DFT results

- MgTlI3 (space group P21/m): LDA effective mass of electrons 0.40 m₀
- Rb2CuAuO4 (space group Amm2): TASK effective mass of electrons 2.36 m₀
- MgCdO2 (space group R3m): r²SCAN effective mass of electrons 0.24 m₀
- SbAsS3 (space group Pmn21): mTASK effective mass of electrons 0.66 m₀
- ScGaAlN3 (space group I4mm): r²SCAN (remark: doubtful) effective mass of electrons 0.31 m₀
- KSnFI2 (space group P21/m): PBEsol+D3 (remark: doubtful) effective mass of electrons 0.60 m₀
- Ir4Bi4SeS3 (space group R3): r²SCAN effective mass of electrons 0.40 m₀
- Cu2GaAlO4 (space group P-6m2): TASK effective mass of electrons 0.74 m₀
- NaBeAs (space group P-6m2): WC (remark: doubtful) effective mass of electrons 0.38 m₀
- Ag2GaBSe4 (space group I-4): r²SCAN+D3(BJ) effective mass of electrons 0.13 m₀
- Zn2Sn2S3Se (space group R3m): r²SCAN (remark: doubtful: it relaxed to a cell whose proportions differ from the given one's by over 8%) effective mass of electrons 0.75 m₀
- BeCd2ZnSe4 (space group R3m): LMBJ effective mass of electrons 0.20 m₀
- K2Na4BiAs (space group Pmm2): HSE06 (remark: doubtful: the gap is so narrow that the bands may be inverted) effective mass of electrons 0.07 m₀
- SrTiF6 (space group Fm-3m): TASK (remark: doubtful) effective mass of electrons 6.70 m₀
- BaCdOS (space group P63mc): PBEsol effective mass of electrons 0.24 m₀
- CsRbYInO4 (space group P2/m): r²SCAN+D3(BJ) effective mass of electrons 0.34 m₀
- SrZn2P2 (space group P-3m1), at 12 GPa: PBEsol (remark: doubtful) effective mass of electrons 0.33 m₀
- Ag2AlGaS4 (space group I-4): PBEsol+D3(BJ) effective mass of electrons 0.18 m₀
- Ca4PBiBrCl (space group P2/m): r²SCAN+D3(BJ)-ATM effective mass of electrons 0.40 m₀
- AlGa3Se8 (space group P1): r²SCAN+D4 effective mass of electrons 0.34 m₀
- Cs2RbIrH6 (space group Fm-3m): BEEF-vdW effective mass of electrons 0.71 m₀
- Cs2SnCl3I (space group I4mm): TASK effective mass of electrons 0.30 m₀
- RbBa2TaO5 (space group Immm): r²SCAN (remark: doubtful: two programs disagree under PBEsol) effective mass of electrons 1.30 m₀
- K2AgRhH6 (space group P-3m1): r²SCAN effective mass of electrons 0.63 m₀
- CaH4O2Br2 (space group C2/m): LDA effective mass of electrons 0.41 m₀
- Cd2HgZnS4 (space group R3m): PBEsol effective mass of electrons 0.08 m₀
- K2BeGeCl6 (space group R3): r²SCAN+SOC effective mass of electrons 1.13 m₀
- CsKLuInCl6 (space group R3): TASK (remark: doubtful) effective mass of electrons 1.18 m₀
- AsSeCl (space group P21/m): rVV10 effective mass of electrons 0.28 m₀
- NaLiMgS2 (space group P3m1): TASK effective mass of electrons 0.35 m₀
- In3P2As (space group P-4m2): r²SCAN effective mass of electrons 0.05 m₀
- LiTlCl2 (space group Cmcm): r²SCAN+rVV10+SOC effective mass of electrons 0.64 m₀